First-principles data

3C-SiC, Ca on the Si site, defect charge -1, spin moment 1 μ_B, 1×10²⁰ defects per cm³, phonon-electron scattering not included by HSE06 (partly with r2SCAN force constants) + T-matrix and Boltzmann transport (remark: the same calculation in r2SCAN missed its lab check on dopants that give free carriers; leaves out scattering by the defect's spin or reorientation; from a small supercell, whose images affect the defect strongly) → average phonon-defect relaxation rate 1/τ at 2 THz, mass mismatch only 0.012 ns⁻¹, average phonon-defect relaxation rate 1/τ at 3 THz, mass mismatch only 0.071 ns⁻¹, average phonon-defect relaxation rate 1/τ at 4 THz, mass mismatch only 0.27 ns⁻¹, average phonon-defect relaxation rate 1/τ at 6 THz, mass mismatch only 2.3 ns⁻¹, average phonon-defect relaxation rate 1/τ at 8 THz, mass mismatch only 17 ns⁻¹, average phonon-defect relaxation rate 1/τ at 12 THz, mass mismatch only 20 ns⁻¹
zinc-blende AlAs [F4̄3m], C on the Al site, neutral charge state, 1 unpaired electron, defect concentration 1 × 10²⁰ cm⁻³ by HSE06 (partly with r2SCAN force constants) + T-matrix and Boltzmann transport (remark: the same calculation in r2SCAN missed its lab check; leaves out scattering by the defect's spin or reorientation; the change in the bonds probably reaches beyond the atoms calculated; from a small supercell, whose images affect the defect strongly) → average phonon-defect relaxation rate 1/τ at 0.5 THz, mass mismatch only 0.00062 ns⁻¹, average phonon-defect relaxation rate 1/τ at 1 THz, mass mismatch only 0.011 ns⁻¹, average phonon-defect relaxation rate 1/τ at 1.5 THz, mass mismatch only 0.064 ns⁻¹, average phonon-defect relaxation rate 1/τ at 2 THz, mass mismatch only 0.27 ns⁻¹, average phonon-defect relaxation rate 1/τ at 3 THz, mass mismatch only 2.8 ns⁻¹, average phonon-defect relaxation rate 1/τ at 4 THz, mass mismatch only 3.9 ns⁻¹
wurtzite ZnO [P63mc], Ga on Zn's site, charge +1, no free-carrier scattering, 1e20 defects/cm³ by r2SCAN + T-matrix and Boltzmann transport (remark: this method missed its lab check on dopants that give free carriers; the longest shear waves are probably too slow) → average phonon-defect relaxation rate 1/τ at 0.5 THz, mass mismatch only 5.5e-05 ns⁻¹, average phonon-defect relaxation rate 1/τ at 1 THz, mass mismatch only 0.00084 ns⁻¹
c-In₂O₃, Cr on the In site, C2-symmetric In site, charge +1, 2 unpaired electrons, no free-carrier scattering, 1e20 defects/cm³ by r2SCAN + T-matrix and Boltzmann transport (remark: this method missed its lab check on dopants that give free carriers; leaves out scattering by the defect's spin or reorientation) → average phonon-defect relaxation rate 1/τ at 0.5 THz, mass mismatch only 0.0046 ns⁻¹, average phonon-defect relaxation rate 1/τ at 1 THz, mass mismatch only 0.070 ns⁻¹, average phonon-defect relaxation rate 1/τ at 1.5 THz, mass mismatch only 0.35 ns⁻¹, average phonon-defect relaxation rate 1/τ at 2 THz, mass mismatch only 1.1 ns⁻¹, average phonon-defect relaxation rate 1/τ at 3 THz, mass mismatch only 5.9 ns⁻¹, average phonon-defect relaxation rate 1/τ at 4 THz, mass mismatch only 23 ns⁻¹
cubic BN, In on the B site, electrically neutral, 1x10^20 defects/cc by PBEsol (partly with r2SCAN force constants) + T-matrix and Boltzmann transport (remark: the same calculation in r2SCAN missed its lab check; from a small supercell, whose images affect the defect strongly) → average phonon-defect relaxation rate 1/τ at 3 THz, mass mismatch only 2.5 ns⁻¹, average phonon-defect relaxation rate 1/τ at 4 THz, mass mismatch only 13 ns⁻¹, average phonon-defect relaxation rate 1/τ at 6 THz, mass mismatch only 520 ns⁻¹, average phonon-defect relaxation rate 1/τ at 8 THz, mass mismatch only 270 ns⁻¹, average phonon-defect relaxation rate 1/τ at 12 THz, mass mismatch only 66 ns⁻¹, average phonon-defect relaxation rate 1/τ at 16 THz, mass mismatch only 61 ns⁻¹
diamond cubic Si [Fd-3m], Sb on Si's site, charge +1, no free-carrier scattering, 1e20 defects/cm³ by PBEsol (partly with r2SCAN force constants) + T-matrix and Boltzmann transport (remark: the same calculation in r2SCAN missed its lab check on dopants that give free carriers) → average phonon-defect relaxation rate 1/τ at 1 THz, mass mismatch only 0.45 ns⁻¹, average phonon-defect relaxation rate 1/τ at 1.5 THz, mass mismatch only 3.4 ns⁻¹, average phonon-defect relaxation rate 1/τ at 2 THz, mass mismatch only 24 ns⁻¹, average phonon-defect relaxation rate 1/τ at 3 THz, mass mismatch only 150 ns⁻¹, average phonon-defect relaxation rate 1/τ at 4 THz, mass mismatch only 53 ns⁻¹, average phonon-defect relaxation rate 1/τ at 6 THz, mass mismatch only 50 ns⁻¹
cubic InP [F4̄3m], Re on the In site, electrically neutral, 1x10^20 defects/cc by r2SCAN + T-matrix and Boltzmann transport (remark: this method missed its lab check) → average phonon-defect relaxation rate 1/τ at 0.5 THz, mass mismatch only 0.022 ns⁻¹, average phonon-defect relaxation rate 1/τ at 1 THz, mass mismatch only 0.65 ns⁻¹, average phonon-defect relaxation rate 1/τ at 1.5 THz, mass mismatch only 16 ns⁻¹, average phonon-defect relaxation rate 1/τ at 2 THz, mass mismatch only 21 ns⁻¹, average phonon-defect relaxation rate 1/τ at 3 THz, mass mismatch only 12 ns⁻¹
monoclinic HfO2 [P21/c], Mo on Hf's site, charge +2, no free-carrier scattering, 1e20 defects/cm³ by PBEsol (partly with r2SCAN force constants) + T-matrix and Boltzmann transport (remark: the same calculation in r2SCAN missed its lab check on dopants that give free carriers; the host's anharmonic force constants fit less well than usual) → average phonon-defect relaxation rate 1/τ at 1.5 THz, mass mismatch only 0.26 ns⁻¹, average phonon-defect relaxation rate 1/τ at 2 THz, mass mismatch only 0.87 ns⁻¹, average phonon-defect relaxation rate 1/τ at 3 THz, mass mismatch only 5.7 ns⁻¹, average phonon-defect relaxation rate 1/τ at 4 THz, mass mismatch only 24 ns⁻¹, average phonon-defect relaxation rate 1/τ at 6 THz, mass mismatch only 38 ns⁻¹, average phonon-defect relaxation rate 1/τ at 8 THz, mass mismatch only 45 ns⁻¹
zinc-blende GaP [F-43m], Ta on Ga's site, neutral, 2 unpaired electrons, 1e20 defects/cm³ by r2SCAN + T-matrix and Boltzmann transport (remark: this method missed its lab check; leaves out scattering by the defect's spin or reorientation) → average phonon-defect relaxation rate 1/τ at 0.5 THz, mass mismatch only 0.025 ns⁻¹, average phonon-defect relaxation rate 1/τ at 1 THz, mass mismatch only 0.56 ns⁻¹, average phonon-defect relaxation rate 1/τ at 1.5 THz, mass mismatch only 6.0 ns⁻¹, average phonon-defect relaxation rate 1/τ at 2 THz, mass mismatch only 85 ns⁻¹, average phonon-defect relaxation rate 1/τ at 3 THz, mass mismatch only 41 ns⁻¹
β-Ga₂O₃ [C2/m], In on the Ga site, oct. Ga site, uncharged, defect conc. 1E20/cm³ by HSE06 (partly with r2SCAN force constants) + T-matrix and Boltzmann transport (remark: the same calculation in r2SCAN missed its lab check) → average phonon-defect relaxation rate 1/τ at 1.5 THz, mass mismatch only 0.21 ns⁻¹, average phonon-defect relaxation rate 1/τ at 2 THz, mass mismatch only 0.93 ns⁻¹, average phonon-defect relaxation rate 1/τ at 3 THz, mass mismatch only 9.2 ns⁻¹, average phonon-defect relaxation rate 1/τ at 4 THz, mass mismatch only 26 ns⁻¹, average phonon-defect relaxation rate 1/τ at 6 THz, mass mismatch only 14 ns⁻¹
α-Al₂O₃, Ca on the Al site, q = -1, n_def = 1 × 10²⁰ cm⁻³, no scattering by free carriers by PBEsol (partly with r2SCAN force constants) + T-matrix and Boltzmann transport (remark: the same calculation in r2SCAN missed its lab check on dopants that give free carriers) → average phonon-defect relaxation rate 1/τ at 2 THz, mass mismatch only 0.020 ns⁻¹, average phonon-defect relaxation rate 1/τ at 3 THz, mass mismatch only 0.12 ns⁻¹, average phonon-defect relaxation rate 1/τ at 4 THz, mass mismatch only 0.46 ns⁻¹, average phonon-defect relaxation rate 1/τ at 6 THz, mass mismatch only 5.6 ns⁻¹, average phonon-defect relaxation rate 1/τ at 8 THz, mass mismatch only 23 ns⁻¹, average phonon-defect relaxation rate 1/τ at 12 THz, mass mismatch only 16 ns⁻¹
diamond-cubic Ge [Fd3̄m], Pb substitutional, electrically neutral, 1x10^20 defects/cc by HSE06 (partly with r2SCAN force constants) + T-matrix and Boltzmann transport (remark: the same calculation in r2SCAN missed its lab check) → average phonon-defect relaxation rate 1/τ at 0.5 THz, mass mismatch only 0.039 ns⁻¹, average phonon-defect relaxation rate 1/τ at 1 THz, mass mismatch only 0.92 ns⁻¹, average phonon-defect relaxation rate 1/τ at 1.5 THz, mass mismatch only 14 ns⁻¹, average phonon-defect relaxation rate 1/τ at 2 THz, mass mismatch only 74 ns⁻¹, average phonon-defect relaxation rate 1/τ at 3 THz, mass mismatch only 25 ns⁻¹, average phonon-defect relaxation rate 1/τ at 4 THz, mass mismatch only 11 ns⁻¹
zinc-blende GeSi [F4̄3m], Sn on the Si site, ordered host, 1×10²⁰ defects per cm³ in charge state 0 by PBEsol (partly with r2SCAN force constants) + T-matrix and Boltzmann transport (remark: the same calculation in r2SCAN missed its lab check; the real, disordered material conducts heat much less well) → average phonon-defect relaxation rate 1/τ at 0.5 THz, mass mismatch only 0.020 ns⁻¹, average phonon-defect relaxation rate 1/τ at 1 THz, mass mismatch only 0.40 ns⁻¹, average phonon-defect relaxation rate 1/τ at 1.5 THz, mass mismatch only 3.6 ns⁻¹, average phonon-defect relaxation rate 1/τ at 2 THz, mass mismatch only 47 ns⁻¹, average phonon-defect relaxation rate 1/τ at 3 THz, mass mismatch only 28 ns⁻¹, average phonon-defect relaxation rate 1/τ at 4 THz, mass mismatch only 23 ns⁻¹
wurtzite GaN [P63mc], Al on Ga's site, neutral, 1e20 defects/cm³ by r2SCAN + T-matrix and Boltzmann transport (remark: this method missed its lab check) → average phonon-defect relaxation rate 1/τ at 1 THz, mass mismatch only 0.016 ns⁻¹, average phonon-defect relaxation rate 1/τ at 1.5 THz, mass mismatch only 0.082 ns⁻¹, average phonon-defect relaxation rate 1/τ at 2 THz, mass mismatch only 0.25 ns⁻¹, average phonon-defect relaxation rate 1/τ at 3 THz, mass mismatch only 1.3 ns⁻¹, average phonon-defect relaxation rate 1/τ at 4 THz, mass mismatch only 4.6 ns⁻¹, average phonon-defect relaxation rate 1/τ at 6 THz, mass mismatch only 35 ns⁻¹
C [Fd-3m], Y on C's site, charge -1, no free-carrier scattering, 1e20 defects/cm³ by HSE06 (partly with r2SCAN force constants) + T-matrix and Boltzmann transport (remark: the same calculation in r2SCAN missed its lab check on dopants that give free carriers; from a small supercell, whose images affect the defect strongly) → average phonon-defect relaxation rate 1/τ at 4 THz, mass mismatch only 2.5 ns⁻¹, average phonon-defect relaxation rate 1/τ at 6 THz, mass mismatch only 26 ns⁻¹, average phonon-defect relaxation rate 1/τ at 8 THz, mass mismatch only 350 ns⁻¹, average phonon-defect relaxation rate 1/τ at 12 THz, mass mismatch only 170 ns⁻¹, average phonon-defect relaxation rate 1/τ at 16 THz, mass mismatch only 69 ns⁻¹, average phonon-defect relaxation rate 1/τ at 24 THz, mass mismatch only 75 ns⁻¹
zinc-blende GaAs [F4̄3m], P on the Ga site, defect charge +1, spin moment 1 μ_B, 1×10²⁰ defects per cm³, phonon-electron scattering not included by PBEsol (partly with r2SCAN force constants) + T-matrix and Boltzmann transport (remark: the same calculation in r2SCAN missed its lab check on dopants that give free carriers; leaves out scattering by the defect's spin or reorientation; from a small supercell, whose images affect the defect strongly) → average phonon-defect relaxation rate 1/τ at 0.5 THz, mass mismatch only 0.0041 ns⁻¹, average phonon-defect relaxation rate 1/τ at 1 THz, mass mismatch only 0.078 ns⁻¹, average phonon-defect relaxation rate 1/τ at 1.5 THz, mass mismatch only 0.61 ns⁻¹, average phonon-defect relaxation rate 1/τ at 2 THz, mass mismatch only 3.9 ns⁻¹, average phonon-defect relaxation rate 1/τ at 3 THz, mass mismatch only 22 ns⁻¹, average phonon-defect relaxation rate 1/τ at 4 THz, mass mismatch only 3.2 ns⁻¹
zinc-blende BP [F4̄3m], Ru on the B site, q = +1, n_def = 1 × 10²⁰ cm⁻³, no scattering by free carriers by r2SCAN + T-matrix and Boltzmann transport (remark: this method missed its lab check on dopants that give free carriers) → average phonon-defect relaxation rate 1/τ at 1.5 THz, mass mismatch only 0.34 ns⁻¹, average phonon-defect relaxation rate 1/τ at 2 THz, mass mismatch only 1.3 ns⁻¹, average phonon-defect relaxation rate 1/τ at 3 THz, mass mismatch only 11 ns⁻¹, average phonon-defect relaxation rate 1/τ at 4 THz, mass mismatch only 110 ns⁻¹, average phonon-defect relaxation rate 1/τ at 6 THz, mass mismatch only 170 ns⁻¹, average phonon-defect relaxation rate 1/τ at 8 THz, mass mismatch only 79 ns⁻¹
rutile SnO₂, Al on the Sn site, q = -1, n_def = 1 × 10²⁰ cm⁻³, no scattering by free carriers by r2SCAN + T-matrix and Boltzmann transport (remark: this method missed its lab check on dopants that give free carriers) → average phonon-defect relaxation rate 1/τ at 1.5 THz, mass mismatch only 0.43 ns⁻¹, average phonon-defect relaxation rate 1/τ at 2 THz, mass mismatch only 1.4 ns⁻¹, average phonon-defect relaxation rate 1/τ at 3 THz, mass mismatch only 7.5 ns⁻¹, average phonon-defect relaxation rate 1/τ at 4 THz, mass mismatch only 27 ns⁻¹, average phonon-defect relaxation rate 1/τ at 6 THz, mass mismatch only 59 ns⁻¹, average phonon-defect relaxation rate 1/τ at 8 THz, mass mismatch only 39 ns⁻¹
B1 MgO, In on the Mg site, q = +1, n_def = 1 × 10²⁰ cm⁻³, no scattering by free carriers by PBEsol (partly with r2SCAN force constants) + T-matrix and Boltzmann transport (remark: the same calculation in r2SCAN missed its lab check on dopants that give free carriers) → average phonon-defect relaxation rate 1/τ at 2 THz, mass mismatch only 2.2 ns⁻¹, average phonon-defect relaxation rate 1/τ at 3 THz, mass mismatch only 29 ns⁻¹, average phonon-defect relaxation rate 1/τ at 4 THz, mass mismatch only 350 ns⁻¹, average phonon-defect relaxation rate 1/τ at 6 THz, mass mismatch only 67 ns⁻¹, average phonon-defect relaxation rate 1/τ at 8 THz, mass mismatch only 27 ns⁻¹, average phonon-defect relaxation rate 1/τ at 12 THz, mass mismatch only 20 ns⁻¹
zinc-blende InAs [F-43m], Sb on In's site, charge +2, no free-carrier scattering, 1e20 defects/cm³ by PBEsol (partly with r2SCAN force constants) + T-matrix and Boltzmann transport (remark: the same calculation in r2SCAN missed its lab check on dopants that give free carriers; the host's gap nearly or wholly closes in this functional) → average phonon-defect relaxation rate 1/τ at 0.5 THz, mass mismatch only 0.00030 ns⁻¹, average phonon-defect relaxation rate 1/τ at 1 THz, mass mismatch only 0.011 ns⁻¹, average phonon-defect relaxation rate 1/τ at 1.5 THz, mass mismatch only 0.24 ns⁻¹, average phonon-defect relaxation rate 1/τ at 2 THz, mass mismatch only 0.18 ns⁻¹
zinc-blende GaSb [F4̄3m], Sn on the Ga site, q = +1, n_def = 1 × 10²⁰ cm⁻³, no scattering by free carriers by PBEsol (partly with r2SCAN force constants) + T-matrix and Boltzmann transport (remark: the same calculation in r2SCAN missed its lab check on dopants that give free carriers; the host's gap nearly or wholly closes in this functional) → average phonon-defect relaxation rate 1/τ at 0.5 THz, mass mismatch only 0.012 ns⁻¹, average phonon-defect relaxation rate 1/τ at 1 THz, mass mismatch only 0.45 ns⁻¹, average phonon-defect relaxation rate 1/τ at 1.5 THz, mass mismatch only 9.0 ns⁻¹, average phonon-defect relaxation rate 1/τ at 2 THz, mass mismatch only 5.6 ns⁻¹, average phonon-defect relaxation rate 1/τ at 3 THz, mass mismatch only 1.2 ns⁻¹
beta-Si3N4 [P63/m], Fe on Si's site, charge -1, 5 unpaired electrons, no free-carrier scattering, 1e20 defects/cm³ by HSE06 (partly with r2SCAN force constants) + T-matrix and Boltzmann transport (remark: the same calculation in r2SCAN missed its lab check on dopants that give free carriers; leaves out scattering by the defect's spin or reorientation; this method makes the pure crystal's conductivity far too high) → average phonon-defect relaxation rate 1/τ at 2 THz, mass mismatch only 0.14 ns⁻¹, average phonon-defect relaxation rate 1/τ at 3 THz, mass mismatch only 1.0 ns⁻¹, average phonon-defect relaxation rate 1/τ at 4 THz, mass mismatch only 2.9 ns⁻¹, average phonon-defect relaxation rate 1/τ at 6 THz, mass mismatch only 29 ns⁻¹, average phonon-defect relaxation rate 1/τ at 8 THz, mass mismatch only 45 ns⁻¹, average phonon-defect relaxation rate 1/τ at 12 THz, mass mismatch only 34 ns⁻¹
wurtzite AlN [P63mc], Sc on Al's site, neutral, 1e20 defects/cm³ by HSE06 (partly with r2SCAN force constants) + T-matrix and Boltzmann transport (remark: the same calculation in r2SCAN missed its lab check) → average phonon-defect relaxation rate 1/τ at 2 THz, mass mismatch only 0.055 ns⁻¹, average phonon-defect relaxation rate 1/τ at 3 THz, mass mismatch only 0.32 ns⁻¹, average phonon-defect relaxation rate 1/τ at 4 THz, mass mismatch only 1.2 ns⁻¹, average phonon-defect relaxation rate 1/τ at 6 THz, mass mismatch only 14 ns⁻¹, average phonon-defect relaxation rate 1/τ at 8 THz, mass mismatch only 35 ns⁻¹, average phonon-defect relaxation rate 1/τ at 12 THz, mass mismatch only 27 ns⁻¹
B3 AlP, S on the P site, q = +1, n_def = 1 × 10²⁰ cm⁻³, no scattering by free carriers by PBEsol (partly with r2SCAN force constants) + T-matrix and Boltzmann transport (remark: the same calculation in r2SCAN missed its lab check on dopants that give free carriers) → average phonon-defect relaxation rate 1/τ at 1 THz, mass mismatch only 6.8e-05 ns⁻¹, average phonon-defect relaxation rate 1/τ at 1.5 THz, mass mismatch only 0.00039 ns⁻¹, average phonon-defect relaxation rate 1/τ at 2 THz, mass mismatch only 0.0015 ns⁻¹, average phonon-defect relaxation rate 1/τ at 3 THz, mass mismatch only 0.017 ns⁻¹, average phonon-defect relaxation rate 1/τ at 4 THz, mass mismatch only 0.065 ns⁻¹, average phonon-defect relaxation rate 1/τ at 6 THz, mass mismatch only 0.060 ns⁻¹